tetragonal Ir₂BaP₂ (I4/mmm, no. 139) by r²SCAN → superconducting Tc (mu* = 0.10) 3.4 K, superconducting Tc (mu* = 0.16) 1.4 K
monoclinic RhBr₃ (C2/m, no. 12) by r2SCAN+rVV10 (remark: without LO-TO splitting) → highest phonon wavenumber at q = 0 (without LO–TO splitting) 258 cm^-1
tetragonal CuAg₂PTe₄ (I-4, no. 82) by HSE06 + SOC → carrier concentration n = p in the undoped material at 300 K 5e+15 cm⁻³, carrier concentration n = p in the undoped material at 600 K 7e+17 cm⁻³, carrier concentration n = p in the undoped material at 900 K 5.6e+18 cm⁻³
BiP5 (P21/m) by HSE06 + SOC → S (undoped, τ ∝ 1/DOS, 300 K) 16 uV/K, S (undoped, τ ∝ 1/DOS, 600 K) 33 uV/K, S (undoped, τ ∝ 1/DOS, 900 K) 48 uV/K
fluorite-type BaF₂, electrons in the conduction band by r2SCAN + SOC → thermoelectric power (TEP) at 600 K with doping of 1e+18 per cubic centimetre -502 uV/K, thermoelectric power (TEP) at 600 K with doping of 1e+19 per cubic centimetre -307 uV/K, thermoelectric power (TEP) at 600 K with doping of 1e+20 per cubic centimetre -140 uV/K, thermoelectric power (TEP) at 600 K with doping of 1e+21 per cubic centimetre -101 uV/K
double perovskite NbGaCa₂O₆ by r²SCAN (remark: without LO-TO splitting) → highest phonon wavenumber at q = 0 (without LO–TO splitting) 807 cm^-1
orthorhombic WHf₂CaO₈ (Cmmm, no. 65) by r²SCAN → ν of the strongest IR band 208 cm^-1, highest infrared intensity among the vibrational modes 2910 km/mol, ΣI_IR 17706 km/mol, maximum polar-mode LO frequency ωLO 811 cm^-1
MgIn2Se2S2 (R-3m) by r2SCAN+rVV10 → E above hull 9 meV per atom, energy of cohesion 3.65 eV per atom, theoretical density 4.43 g cm⁻³
BaIr2O6 (P-31m) by r²SCAN → average vibrational frequency of the barium atoms 82 cm^-1, average vibrational frequency of the iridium atoms 192 cm^-1, average vibrational frequency of the oxygen atoms 440 cm^-1
cubic K₂Te (Fm-3m, no. 225) by r2SCAN and r2SCAN+rVV10 → ε(0) 5.4
Ag2Al2Se3S (C2), holes by r2SCAN + SOC → thermoelectric power (TEP) at 600 K with doping of 1e+18 per cubic centimetre 754 uV/K, thermoelectric power (TEP) at 600 K with doping of 1e+19 per cubic centimetre 556 uV/K, thermoelectric power (TEP) at 600 K with doping of 1e+20 per cubic centimetre 360 uV/K, thermoelectric power (TEP) at 600 K with doping of 1e+21 per cubic centimetre 172 uV/K
monoclinic ordered Sc₂Se₀.₅S₂.₅ (C2/m, no. 12) by HSE06 + SOC → S (undoped, τ ∝ 1/DOS, 600 K) -606 uV/K, S (undoped, τ ∝ 1/DOS, 900 K) -517 uV/K
CsCuS4 (P212121), holes by HSE06 + SOC (remark: The holes are so heavy that they may hop rather than move in bands, which the calculation assumes) → peak relaxation-time-normalized power factor at 300 K 8.8 ×10¹⁰ W/(m K² s), peak relaxation-time-normalized power factor at 600 K 15 ×10¹⁰ W/(m K² s), peak relaxation-time-normalized power factor at 900 K 16 ×10¹⁰ W/(m K² s)
hexagonal Al₅Ba₄ (P6₃/mmc, no. 194) by r²SCAN → average on-site IFC (Ba) 47 N/m, average on-site IFC (Al) 69 N/m
rhombohedral HfCaO₃ (R-3, no. 148), electrons in the conduction band by r2SCAN + SOC → thermoelectric power (TEP) at 300 K with doping of 1e+18 per cubic centimetre -459 uV/K, thermoelectric power (TEP) at 300 K with doping of 1e+19 per cubic centimetre -274 uV/K, thermoelectric power (TEP) at 300 K with doping of 1e+20 per cubic centimetre -173 uV/K, thermoelectric power (TEP) at 300 K with doping of 1e+21 per cubic centimetre -137 uV/K
tetragonal Zr₆Ba₂BCl₁₇ (I4/m, no. 87), T/K = 600 by r2SCAN+rVV10 → phonon frequency below which 50% of the heat is carried 27 cm^-1, phonon frequency below which 90% of the heat is carried 211 cm^-1